Compound & Symmetry & Case & Theory & Result & expt. \\
\hline
ScTeBr & Pmmn, #59 & - & r2SCAN & ΔH$_{f}$ -1.7 eV per atom & - \\
LiLa(CN2)2 & P21/m & - & DD-r2SCANH with spin-orbit coupling & calculated band gap 5.2 eV & - \\
CsCu$_{3}$O$_{2}$ & P$\bar{3}$m1, #164 & - & r2SCAN+U & 4-phonon to total scattering rate ratio τ$_{4ph}$⁻¹/τ$_{tot}$⁻¹ for heat-carrying modes (phonon BTE, r2SCAN+U, 300 K) 19.3 % & - \\
TlAg$_{6}$F$_{12}$ & R$\bar{3}$, #148 & - & r2SCAN & total magnetic moment per atom 0.2 μB/atom & - \\
SiTe$_{2}$ & P$\bar{3}$m1, #164 & - & LDA & mass per unit volume 6.03 g/cm3; formation energy ΔE$_{cp}$ relative to the most competing phases 40 meV per atom; total density of states (TDOS) at E$_{F}$ 0.54 per eV per atom & SiTe2 (CdI2 type, P-3m1): density 4.39 g/cm³ (pycnometry) \\
Cu$_{2}$GaBSe$_{4}$ & I$\bar{4}$, #82 & - & r2SCAN & shear modulus μ 40 GPa; Young modulus 104 GPa & - \\
brunogeierite (Fe$_{2}$GeO$_{4}$) & - & - & HSE06 & Λ$_{50}$ at room temperature (phonon BTE, HSE06) 40.4 nm; four-phonon scattering fraction for heat-carrying phonons at room temperature (BTE, HSE06) 3.4 % & - \\
MgMn$_{2}$As$_{2}$ & P$\bar{3}$m1, #164 & - & r2SCAN, Reuss's bound at 300 K & B$_{R}$ (300 K, r2SCAN) 60.3 GPa & - \\
AgInGeSe$_{4}$ & I$\bar{4}$, #82 & - & r2SCAN & phonon thermal conductivity κ$_{ph}$ in the direction where it is highest, from the Boltzmann equation with r2SCAN at room temperature 2.18 W/m-K & - \\
CdSiBi2 & I-42d & (001) surface & r2SCAN+rVV10 & surface energy 0.6 J/m^2 & - \\
Hg$_{3}$CdTe$_{4}$ & P$\bar{4}$3m, #215 & - & r2SCAN+rVV10 & cutoff MFP giving half of the total lattice thermal conductivity at room temperature by the BTE with the r2SCAN meta-GGA 6.1 nm; four-phonon scattering fraction for heat-carrying modes at room temperature from the Boltzmann transport equation with r2SCAN 51.2 % & - \\
SrEr$_{2}$O$_{4}$ & Pnma, #62 & - & Boltzmann equation in r2SCAN & relative coherence contribution to the lattice thermal conductivity at room temperature (BTE, r2SCAN) 7.33 %; r2SCAN Boltzmann-transport lattice thermal conductivity anisotropy (highest/lowest direction) at room temperature 2.65; lattice contribution to the thermal conductivity along the least conducting axis at room temperature, calculated by solving the BTE with the r²SCAN functional 3.50 W/m-K; r2SCAN Boltzmann-equation mean phonon linewidth relative to frequency at room temperature 2.30 %; isotropic average of the lattice thermal conductivity at room temperature at the r2SCAN level 5.5 W/m-K & - \\